Simulation summary

Task: estimate the DFT-HSE06 result for the complex formed by a zinc vacancy and nitrogen incorporated on the oxygen sublattice in ZnO (zinc oxide) (charge-state-specific ground-state geometry) (remark: not checked against measurements).
Answer: ΔE^f (q = -2, E$_F$ = E$_v$, hydrostatic, ΔV/V$_0$ = -1.5%) 38 meV, ΔE^f (q = -2, E$_F$ = E$_v$, hydrostatic, ΔV/V$_0$ = +1.5%) -55 meV, ΔE$_{form}$ (-2% biaxial strain, (001) plane, q = -2, E$_F$ at VBM) -12 meV, ΔE$_{form}$ (+2% biaxial strain, (001) plane, q = -2, E$_F$ at VBM) -91 meV, change in defect formation energy at -1% strain under uniaxial stress along [100] for charge state -2, most favorable orientation, Fermi level at the VBM -38 meV and change in defect formation energy at +1% strain under uniaxial stress along [100] for charge state -2, most favorable orientation, Fermi level at the VBM -55 meV

Q: What does DFT-HSE06 give for the complex formed by the hydrogen interstitial and a sulfur vacancy in zincblende ZnS (charge-state-specific ground-state geometry) (remark: not checked against measurements)?
A: The ΔE^f (q = -1, E$_F$ = E$_v$, hydrostatic, ΔV/V$_0$ = -1.5%) is -86 meV, the ΔE^f (q = -1, E$_F$ = E$_v$, hydrostatic, ΔV/V$_0$ = +1.5%) is 69 meV, the change in defect formation energy at -2% biaxial strain in the (001) plane, most favorable orientation, charge state -1, Fermi level at the VBM is -370 meV, the change in defect formation energy at +2% biaxial strain in the (001) plane, most favorable orientation, charge state -1, Fermi level at the VBM is -113 meV, the change in defect formation energy at -1% strain under uniaxial stress along [110] for charge state -1, most favorable orientation, Fermi level at the VBM is -118 meV and the change in defect formation energy at +1% strain under uniaxial stress along [110] for charge state -1, most favorable orientation, Fermi level at the VBM is -33 meV.

Q: What does DFT-HSE06 give for the complex formed by an oxygen vacancy and magnesium incorporated on the aluminum sublattice in α-Al$_2$O$_3$ (charge-state-specific ground-state geometry) (remark: the supercell may bias an open shell's anisotropy; not checked against measurements)?
A: The formation energy relative to the unstrained crystal at -1.5% hydrostatic volume strain, defect charge 0 is 81 meV, the formation energy relative to the unstrained crystal at +1.5% hydrostatic volume strain, defect charge 0 is -88 meV, the formation enthalpy change of the defect in charge state 0 with -2% equibiaxial strain in the (001) plane is 159 meV, the formation enthalpy change of the defect in charge state 0 with +2% equibiaxial strain in the (001) plane is -225 meV, the formation energy at -1% strain under [100] uniaxial stress relative to the unstrained crystal, charge state 0, energetically most favourable orientation is 8 meV and the formation energy at +1% strain under [100] uniaxial stress relative to the unstrained crystal, charge state 0, energetically most favourable orientation is -59 meV.

Task: estimate the DFT-HSE06 result for the complex formed by the copper interstitial and nitrogen incorporated on the oxygen sublattice in baddeleyite-type HfO$_2$ (charge-state-specific ground-state geometry) (remark: not checked against measurements).
Answer: formation energy relative to the unstrained crystal at -1.5% hydrostatic volume strain, defect charge 0 151 meV, formation energy relative to the unstrained crystal at +1.5% hydrostatic volume strain, defect charge 0 -141 meV, formation enthalpy change of the defect in charge state 0 with -2% equibiaxial strain in the (001) plane 289 meV, formation enthalpy change of the defect in charge state 0 with +2% equibiaxial strain in the (001) plane -254 meV, formation energy relative to the unstrained crystal at -1% strain under [100] uniaxial stress, defect charge 0 53 meV and formation energy relative to the unstrained crystal at +1% strain under [100] uniaxial stress, defect charge 0 -48 meV

Q: What does DFT-HSE06 give for copper incorporated on the silicon sublattice in sinoite (Si$_2$N$_2$O) (charge-state-specific ground-state geometry) (remark: the supercell may bias an open shell's anisotropy; not checked against measurements)?
A: The ΔE^f (q = -1, E$_F$ = E$_v$, hydrostatic, ΔV/V$_0$ = -1.5%) is 105 meV, the ΔE^f (q = -1, E$_F$ = E$_v$, hydrostatic, ΔV/V$_0$ = +1.5%) is -109 meV, the ΔE$_{form}$ (-2% biaxial strain, (001) plane, q = -1, E$_F$ at VBM) is 237 meV, the ΔE$_{form}$ (+2% biaxial strain, (001) plane, q = -1, E$_F$ at VBM) is -347 meV, the ΔE$_f$ (q = -1, E$_F$ = E$_{VBM}$) at -1% strain under uniaxial stress along [100] is 82 meV and the ΔE$_f$ (q = -1, E$_F$ = E$_{VBM}$) at +1% strain under uniaxial stress along [100] is -99 meV.

Task: estimate the DFT-HSE06 result for the nitrogen interstitial in C (space group Fd$\bar{3}$m) (charge-state-specific ground-state geometry).
Answer: formation energy relative to the unstrained crystal at -1.5% hydrostatic volume strain, defect charge 0 432 meV, formation energy relative to the unstrained crystal at +1.5% hydrostatic volume strain, defect charge 0 -421 meV, formation energy shift for q = 0 under -2% in-plane biaxial strain on (001), energetically preferred orientation 233 meV, formation energy shift for q = 0 under +2% in-plane biaxial strain on (001), energetically preferred orientation -1359 meV, formation energy at -1% strain under [110] uniaxial stress relative to the unstrained crystal, charge state 0, energetically most favourable orientation 45 meV and formation energy at +1% strain under [110] uniaxial stress relative to the unstrained crystal, charge state 0, energetically most favourable orientation -343 meV

Task: estimate the DFT-HSE06 result for the complex formed by the nitrogen interstitial and a substitutional tin dopant in Si (charge-state-specific ground-state geometry).
Answer: ΔE^f (q = +1, E$_F$ = E$_v$, hydrostatic, ΔV/V$_0$ = -1.5%) 159 meV, ΔE^f (q = +1, E$_F$ = E$_v$, hydrostatic, ΔV/V$_0$ = +1.5%) -155 meV, change in defect formation energy at -2% biaxial strain in the (001) plane, most favorable orientation, charge state +1, Fermi level at the VBM 1 meV, change in defect formation energy at +2% biaxial strain in the (001) plane, most favorable orientation, charge state +1, Fermi level at the VBM -269 meV, change in defect formation energy at -1% strain under uniaxial stress along [110] for charge state +1, most favorable orientation, Fermi level at the VBM -29 meV and change in defect formation energy at +1% strain under uniaxial stress along [110] for charge state +1, most favorable orientation, Fermi level at the VBM -93 meV

Task: estimate the DFT-HSE06 result for ruthenium incorporated on the gallium sublattice in GaN (gallium nitride) (charge-state-specific ground-state geometry) (remark: not checked against measurements).
Answer: ΔE^f (q = +1, E$_F$ = E$_v$, hydrostatic, ΔV/V$_0$ = -1.5%) 50 meV, ΔE^f (q = +1, E$_F$ = E$_v$, hydrostatic, ΔV/V$_0$ = +1.5%) -47 meV, ΔE$_{form}$ (-2% biaxial strain, (001) plane, q = +1, E$_F$ at VBM) 189 meV, ΔE$_{form}$ (+2% biaxial strain, (001) plane, q = +1, E$_F$ at VBM) -47 meV, change in defect formation energy at -1% strain under uniaxial stress along [100] for charge state +1, most favorable orientation, Fermi level at the VBM 69 meV and change in defect formation energy at +1% strain under uniaxial stress along [100] for charge state +1, most favorable orientation, Fermi level at the VBM 4 meV

Task: estimate the DFT-PBEsol result for cobalt incorporated on the nickel sublattice in CsCl-type NiAl (remark: not checked against measurements).
Answer: hydrostatic strain-induced shift in formation energy at ΔV/V = -1.5% -14 meV, hydrostatic strain-induced shift in formation energy at ΔV/V = +1.5% 13 meV, strain-induced change in formation energy, (001) biaxial strain of -2% -8 meV, strain-induced change in formation energy, (001) biaxial strain of +2% 18 meV, ΔE^f (σ ∥ [100], ε = -1%) -1 meV and ΔE^f (σ ∥ [100], ε = +1%) 3 meV

Q: What does DFT-HSE06 give for vanadium (V, which isn't a vacancy) on In's site in bixbyite In2O3 (space group Ia-3) (in its lowest form at each charge) (remark: the supercell may bias an open shell's anisotropy; not checked against measurements)?
A: The ΔE^f (q = +1, E$_F$ = E$_v$, hydrostatic, ΔV/V$_0$ = -1.5%) is -144 meV, the ΔE^f (q = +1, E$_F$ = E$_v$, hydrostatic, ΔV/V$_0$ = +1.5%) is 138 meV, the change in defect formation energy at -2% biaxial strain in the (001) plane, most favorable orientation, charge state +1, Fermi level at the VBM is -183 meV, the change in defect formation energy at +2% biaxial strain in the (001) plane, most favorable orientation, charge state +1, Fermi level at the VBM is 177 meV, the change in defect formation energy at -1% strain under uniaxial stress along [110] for charge state +1, most favorable orientation, Fermi level at the VBM is -35 meV and the change in defect formation energy at +1% strain under uniaxial stress along [110] for charge state +1, most favorable orientation, Fermi level at the VBM is 16 meV.

Q: What does DFT-HSE06 give for the complex formed by the hydrogen interstitial and a beryllium vacancy in α-BeO (charge-state-specific ground-state geometry) (remark: not checked against measurements)?
A: The ΔE^f (q = -1, E$_F$ = E$_v$, hydrostatic, ΔV/V$_0$ = -1.5%) is 60 meV, the ΔE^f (q = -1, E$_F$ = E$_v$, hydrostatic, ΔV/V$_0$ = +1.5%) is -66 meV, the ΔE$_{form}$ (-2% biaxial strain, (001) plane, q = -1, E$_F$ at VBM) is 69 meV, the ΔE$_{form}$ (+2% biaxial strain, (001) plane, q = -1, E$_F$ at VBM) is -245 meV, the change in defect formation energy at -1% strain under uniaxial stress along [100] for charge state -1, most favorable orientation, Fermi level at the VBM is 14 meV and the change in defect formation energy at +1% strain under uniaxial stress along [100] for charge state -1, most favorable orientation, Fermi level at the VBM is -60 meV.

Task: estimate the DFT-HSE06 result for the nitrogen interstitial in β-Ga$_2$O$_3$ (space group C2/m) (charge-state-specific ground-state geometry) (remark: the supercell may bias an open shell's anisotropy; not checked against measurements).
Answer: formation energy relative to the unstrained crystal at -1.5% hydrostatic volume strain, defect charge 0 182 meV, formation energy relative to the unstrained crystal at +1.5% hydrostatic volume strain, defect charge 0 -177 meV, formation enthalpy change of the defect in charge state 0 with -2% equibiaxial strain in the (001) plane 332 meV, formation enthalpy change of the defect in charge state 0 with +2% equibiaxial strain in the (001) plane -308 meV, formation energy relative to the unstrained crystal at -1% strain under [100] uniaxial stress, defect charge 0 11 meV and formation energy relative to the unstrained crystal at +1% strain under [100] uniaxial stress, defect charge 0 -12 meV

Task: estimate the DFT-PBEsol result for Rh on Ti's site in rock-salt TiN (space group Fm-3m) (remark: not checked against measurements).
Answer: hydrostatic strain-induced shift in formation energy at ΔV/V = -1.5% 48 meV, hydrostatic strain-induced shift in formation energy at ΔV/V = +1.5% -47 meV, strain-induced change in formation energy, (001) biaxial strain of -2% 55 meV, strain-induced change in formation energy, (001) biaxial strain of +2% -140 meV, ΔE^f (σ ∥ [100], ε = -1%) 15 meV and ΔE^f (σ ∥ [100], ε = +1%) -29 meV

Q: What does DFT-PBEsol give for a substitutional gold dopant in Pt (remark: this method missed its lab check)?
A: The hydrostatic strain-induced shift in formation energy at ΔV/V = -1.5% is 48 meV, the hydrostatic strain-induced shift in formation energy at ΔV/V = +1.5% is -48 meV, the strain-induced change in formation energy, (111) biaxial strain of -2% is 53 meV, the strain-induced change in formation energy, (111) biaxial strain of +2% is -45 meV, the ΔE^f (σ ∥ [100], ε = -1%) is 5 meV and the ΔE^f (σ ∥ [100], ε = +1%) is -6 meV.

Task: estimate the DFT-HSE06 result for P on O's site in InGaZnO4 (space group P2/m) (with its cations ordered, in its lowest form at each charge) (remark: not checked against measurements).
Answer: ΔE^f (q = +1, E$_F$ = E$_v$, hydrostatic, ΔV/V$_0$ = -1.5%) 313 meV, ΔE^f (q = +1, E$_F$ = E$_v$, hydrostatic, ΔV/V$_0$ = +1.5%) -336 meV, ΔE$_{form}$ (-2% biaxial strain, (001) plane, q = +1, E$_F$ at VBM) -82 meV, ΔE$_{form}$ (+2% biaxial strain, (001) plane, q = +1, E$_F$ at VBM) -2 meV, ΔE$_f$ (q = +1, E$_F$ = E$_{VBM}$) at -1% strain under uniaxial stress along [100] -4 meV and ΔE$_f$ (q = +1, E$_F$ = E$_{VBM}$) at +1% strain under uniaxial stress along [100] 2 meV

Task: estimate the DFT-HSE06 result for nickel incorporated on the lanthanum sublattice in A-type La$_2$O$_3$ (charge-state-specific ground-state geometry) (remark: the supercell may bias an open shell's anisotropy; not checked against measurements).
Answer: ΔE^f (q = -1, E$_F$ = E$_v$, hydrostatic, ΔV/V$_0$ = -1.5%) -28 meV, ΔE^f (q = -1, E$_F$ = E$_v$, hydrostatic, ΔV/V$_0$ = +1.5%) 6 meV, ΔE$_{form}$ (-2% biaxial strain, (001) plane, q = -1, E$_F$ at VBM) -316 meV, ΔE$_{form}$ (+2% biaxial strain, (001) plane, q = -1, E$_F$ at VBM) 88 meV, change in defect formation energy at -1% strain under uniaxial stress along [100] for charge state -1, most favorable orientation, Fermi level at the VBM -75 meV and change in defect formation energy at +1% strain under uniaxial stress along [100] for charge state -1, most favorable orientation, Fermi level at the VBM -20 meV

Task: estimate the DFT-HSE06 result for the complex formed by a zirconium vacancy and chlorine incorporated on the oxygen sublattice in m-ZrO$_2$ (charge-state-specific ground-state geometry) (remark: not checked against measurements).
Answer: ΔE^f (q = -1, E$_F$ = E$_v$, hydrostatic, ΔV/V$_0$ = -1.5%) 25 meV, ΔE^f (q = -1, E$_F$ = E$_v$, hydrostatic, ΔV/V$_0$ = +1.5%) -45 meV, ΔE$_{form}$ (-2% biaxial strain, (001) plane, q = -1, E$_F$ at VBM) 264 meV, ΔE$_{form}$ (+2% biaxial strain, (001) plane, q = -1, E$_F$ at VBM) -261 meV, ΔE$_f$ (q = -1, E$_F$ = E$_{VBM}$) at -1% strain under uniaxial stress along [100] 7 meV and ΔE$_f$ (q = -1, E$_F$ = E$_{VBM}$) at +1% strain under uniaxial stress along [100] -22 meV

Q: What does DFT-PBEsol give for a substitutional germanium dopant in hcp Ti (remark: this method missed its lab check)?
A: The hydrostatic strain-induced shift in formation energy at ΔV/V = -1.5% is -50 meV, the hydrostatic strain-induced shift in formation energy at ΔV/V = +1.5% is 49 meV, the strain-induced change in formation energy, (001) biaxial strain of -2% is -100 meV, the strain-induced change in formation energy, (001) biaxial strain of +2% is 76 meV, the ΔE^f (σ ∥ [100], ε = -1%) is -14 meV and the ΔE^f (σ ∥ [100], ε = +1%) is 13 meV.

Q: What does DFT-HSE06 give for Cu on Si's site in 3C-SiC (space group F-43m) (in its lowest form at each charge) (remark: the spin is unsure; not checked against measurements)?
A: The ΔE^f (q = +1, E$_F$ = E$_v$, hydrostatic, ΔV/V$_0$ = -1.5%) is 64 meV, the ΔE^f (q = +1, E$_F$ = E$_v$, hydrostatic, ΔV/V$_0$ = +1.5%) is -65 meV, the change in defect formation energy at -2% biaxial strain in the (001) plane, most favorable orientation, charge state +1, Fermi level at the VBM is 101 meV, the change in defect formation energy at +2% biaxial strain in the (001) plane, most favorable orientation, charge state +1, Fermi level at the VBM is -67 meV, the change in defect formation energy at -1% strain under uniaxial stress along [110] for charge state +1, most favorable orientation, Fermi level at the VBM is 52 meV and the change in defect formation energy at +1% strain under uniaxial stress along [110] for charge state +1, most favorable orientation, Fermi level at the VBM is -17 meV.

Task: estimate the DFT-HSE06 result for the complex formed by an yttrium vacancy and nitrogen incorporated on the oxygen sublattice in cubic Y$_2$O$_3$ (space group Ia$\bar{3}$) (charge-state-specific ground-state geometry) (remark: the supercell may bias an open shell's anisotropy; not checked against measurements).
Answer: ΔE^f (q = +1, E$_F$ = E$_v$, hydrostatic, ΔV/V$_0$ = -1.5%) -6 meV, ΔE^f (q = +1, E$_F$ = E$_v$, hydrostatic, ΔV/V$_0$ = +1.5%) -17 meV, change in defect formation energy at -2% biaxial strain in the (001) plane, most favorable orientation, charge state +1, Fermi level at the VBM -162 meV, change in defect formation energy at +2% biaxial strain in the (001) plane, most favorable orientation, charge state +1, Fermi level at the VBM -91 meV, change in defect formation energy at -1% strain under uniaxial stress along [110] for charge state +1, most favorable orientation, Fermi level at the VBM -73 meV and change in defect formation energy at +1% strain under uniaxial stress along [110] for charge state +1, most favorable orientation, Fermi level at the VBM -21 meV

Q: What does DFT-HSE06 give for the complex formed by the hydrogen interstitial and aluminum incorporated on the magnesium sublattice in MgO (magnesium oxide) (charge-state-specific ground-state geometry) (remark: not checked against measurements)?
A: The formation energy relative to the unstrained crystal at -1.5% hydrostatic volume strain, defect charge 0 is 106 meV, the formation energy relative to the unstrained crystal at +1.5% hydrostatic volume strain, defect charge 0 is -105 meV, the formation energy shift for q = 0 under -2% in-plane biaxial strain on (001), energetically preferred orientation is -5 meV, the formation energy shift for q = 0 under +2% in-plane biaxial strain on (001), energetically preferred orientation is -312 meV, the formation energy at -1% strain under [110] uniaxial stress relative to the unstrained crystal, charge state 0, energetically most favourable orientation is 8 meV and the formation energy at +1% strain under [110] uniaxial stress relative to the unstrained crystal, charge state 0, energetically most favourable orientation is -84 meV.

Task: estimate the DFT-HSE06 result for a vacancy of Si next to interstitial H in HfSiO4 (space group I41/amd) (in its lowest form at each charge) (remark: not checked against measurements).
Answer: ΔE^f (q = -3, E$_F$ = E$_v$, hydrostatic, ΔV/V$_0$ = -1.5%) 194 meV, ΔE^f (q = -3, E$_F$ = E$_v$, hydrostatic, ΔV/V$_0$ = +1.5%) -226 meV, ΔE$_{form}$ (-2% biaxial strain, (001) plane, q = -3, E$_F$ at VBM) 206 meV, ΔE$_{form}$ (+2% biaxial strain, (001) plane, q = -3, E$_F$ at VBM) -338 meV, change in defect formation energy at -1% strain under uniaxial stress along [100] for charge state -3, most favorable orientation, Fermi level at the VBM 42 meV and change in defect formation energy at +1% strain under uniaxial stress along [100] for charge state -3, most favorable orientation, Fermi level at the VBM -81 meV

Task: estimate the DFT-HSE06 result for Ir on Si's site in zinc-blende SiGe (space group F-43m) (an ordered alloy, in its lowest form at each charge) (remark: not checked against measurements).
Answer: ΔE^f (q = +1, E$_F$ = E$_v$, hydrostatic, ΔV/V$_0$ = -1.5%) -2 meV, ΔE^f (q = +1, E$_F$ = E$_v$, hydrostatic, ΔV/V$_0$ = +1.5%) 4 meV, change in defect formation energy at -2% biaxial strain in the (001) plane, most favorable orientation, charge state +1, Fermi level at the VBM 79 meV, change in defect formation energy at +2% biaxial strain in the (001) plane, most favorable orientation, charge state +1, Fermi level at the VBM 166 meV, change in defect formation energy at -1% strain under uniaxial stress along [110] for charge state +1, most favorable orientation, Fermi level at the VBM 68 meV and change in defect formation energy at +1% strain under uniaxial stress along [110] for charge state +1, most favorable orientation, Fermi level at the VBM 41 meV

Q: What does DFT-HSE06 give for a substitutional aluminum dopant in Ge (charge-state-specific ground-state geometry)?
A: The ΔE^f (q = -1, E$_F$ = E$_v$, hydrostatic, ΔV/V$_0$ = -1.5%) is 18 meV, the ΔE^f (q = -1, E$_F$ = E$_v$, hydrostatic, ΔV/V$_0$ = +1.5%) is -18 meV, the ΔE$_{form}$ (-2% biaxial strain, (001) plane, q = -1, E$_F$ at VBM) is -73 meV, the ΔE$_{form}$ (+2% biaxial strain, (001) plane, q = -1, E$_F$ at VBM) is -213 meV, the ΔE$_f$ (q = -1, E$_F$ = E$_{VBM}$) at -1% strain under uniaxial stress along [110] is -61 meV and the ΔE$_f$ (q = -1, E$_F$ = E$_{VBM}$) at +1% strain under uniaxial stress along [110] is -52 meV.

Task: estimate the DFT-HSE06 result for tin incorporated on the gallium sublattice in GaAs (gallium arsenide) (charge-state-specific ground-state geometry).
Answer: ΔE^f (q = +1, E$_F$ = E$_v$, hydrostatic, ΔV/V$_0$ = -1.5%) 82 meV, ΔE^f (q = +1, E$_F$ = E$_v$, hydrostatic, ΔV/V$_0$ = +1.5%) -78 meV, ΔE$_{form}$ (-2% biaxial strain, (001) plane, q = +1, E$_F$ at VBM) 207 meV, ΔE$_{form}$ (+2% biaxial strain, (001) plane, q = +1, E$_F$ at VBM) 18 meV, ΔE$_f$ (q = +1, E$_F$ = E$_{VBM}$) at -1% strain under uniaxial stress along [110] 90 meV and ΔE$_f$ (q = +1, E$_F$ = E$_{VBM}$) at +1% strain under uniaxial stress along [110] 4 meV

Q: What does DFT-HSE06 give for the complex formed by the hydrogen interstitial and an arsenic-on-boron antisite defect in c-BAs (charge-state-specific ground-state geometry) (remark: not checked against measurements)?
A: The ΔE^f (q = -1, E$_F$ = E$_v$, hydrostatic, ΔV/V$_0$ = -1.5%) is 276 meV, the ΔE^f (q = -1, E$_F$ = E$_v$, hydrostatic, ΔV/V$_0$ = +1.5%) is -271 meV, the change in defect formation energy at -2% biaxial strain in the (001) plane, most favorable orientation, charge state -1, Fermi level at the VBM is 395 meV, the change in defect formation energy at -1% strain under uniaxial stress along [110] for charge state -1, most favorable orientation, Fermi level at the VBM is 45 meV and the change in defect formation energy at +1% strain under uniaxial stress along [110] for charge state -1, most favorable orientation, Fermi level at the VBM is -206 meV.

Task: estimate the DFT-HSE06 result for nitrogen incorporated on the oxygen sublattice in argutite (GeO$_2$) (charge-state-specific ground-state geometry) (remark: not checked against measurements).
Answer: ΔE^f (q = -1, E$_F$ = E$_v$, hydrostatic, ΔV/V$_0$ = -1.5%) 69 meV, ΔE^f (q = -1, E$_F$ = E$_v$, hydrostatic, ΔV/V$_0$ = +1.5%) -68 meV, ΔE$_{form}$ (-2% biaxial strain, (001) plane, q = -1, E$_F$ at VBM) 127 meV, ΔE$_{form}$ (+2% biaxial strain, (001) plane, q = -1, E$_F$ at VBM) -114 meV, ΔE$_f$ (q = -1, E$_F$ = E$_{VBM}$) at -1% strain under uniaxial stress along [100] 23 meV and ΔE$_f$ (q = -1, E$_F$ = E$_{VBM}$) at +1% strain under uniaxial stress along [100] -11 meV

Q: What does DFT-PBEsol give for Mn on Al's site in θ-CuAl2 (space group I4/mcm) (remark: not checked against measurements)?
A: The hydrostatic strain-induced shift in formation energy at ΔV/V = -1.5% is -42 meV, the hydrostatic strain-induced shift in formation energy at ΔV/V = +1.5% is 39 meV, the strain-induced change in formation energy, (001) biaxial strain of -2% is -28 meV, the strain-induced change in formation energy, (001) biaxial strain of +2% is -10 meV, the ΔE^f (σ ∥ [100], ε = -1%) is -5 meV and the ΔE^f (σ ∥ [100], ε = +1%) is 0 meV.

Task: estimate the DFT-PBEsol result for chlorine incorporated on the nitrogen sublattice in rocksalt ZrN (space group Fm$\bar{3}$m) (remark: not checked against measurements).
Answer: hydrostatic strain-induced shift in formation energy at ΔV/V = -1.5% 271 meV, hydrostatic strain-induced shift in formation energy at ΔV/V = +1.5% -269 meV, strain-induced change in formation energy, (001) biaxial strain of -2% 608 meV, strain-induced change in formation energy, (001) biaxial strain of +2% -550 meV, ΔE^f (σ ∥ [100], ε = -1%) 126 meV and ΔE^f (σ ∥ [100], ε = +1%) -118 meV

Q: What does DFT-PBEsol give for Mn on Sc's site in L12 Al3Sc (space group Pm-3m) (remark: not checked against measurements)?
A: The hydrostatic strain-induced shift in formation energy at ΔV/V = -1.5% is -74 meV, the hydrostatic strain-induced shift in formation energy at ΔV/V = +1.5% is 70 meV, the strain-induced change in formation energy, (001) biaxial strain of -2% is -182 meV, the strain-induced change in formation energy, (001) biaxial strain of +2% is 121 meV, the ΔE^f (σ ∥ [100], ε = -1%) is -35 meV and the ΔE^f (σ ∥ [100], ε = +1%) is 27 meV.

Task: estimate the DFT-HSE06 result for silicon incorporated on the hafnium sublattice in HfZrO$_4$ (hafnium zirconium oxide) (space group Pc) (alloy with ordered site occupancies, energetically preferred defect structure taken separately for each charge) (remark: the supercell may bias an open shell's anisotropy; not checked against measurements).
Answer: ΔE^f (q = +1, E$_F$ = E$_v$, hydrostatic, ΔV/V$_0$ = -1.5%) 121 meV, ΔE^f (q = +1, E$_F$ = E$_v$, hydrostatic, ΔV/V$_0$ = +1.5%) -131 meV, ΔE$_{form}$ (-2% biaxial strain, (001) plane, q = +1, E$_F$ at VBM) 160 meV, ΔE$_{form}$ (+2% biaxial strain, (001) plane, q = +1, E$_F$ at VBM) -257 meV, ΔE$_f$ (q = +1, E$_F$ = E$_{VBM}$) at -1% strain under uniaxial stress along [100] 56 meV and ΔE$_f$ (q = +1, E$_F$ = E$_{VBM}$) at +1% strain under uniaxial stress along [100] -65 meV

Task: estimate the DFT-PBEsol result for Pd on Ru's site in B2 RuAl (space group Pm-3m) (remark: not checked against measurements).
Answer: hydrostatic strain-induced shift in formation energy at ΔV/V = -1.5% 18 meV, hydrostatic strain-induced shift in formation energy at ΔV/V = +1.5% -19 meV, strain-induced change in formation energy, (001) biaxial strain of -2% 31 meV, strain-induced change in formation energy, (001) biaxial strain of +2% -17 meV, ΔE^f (σ ∥ [100], ε = -1%) 5 meV and ΔE^f (σ ∥ [100], ε = +1%) -4 meV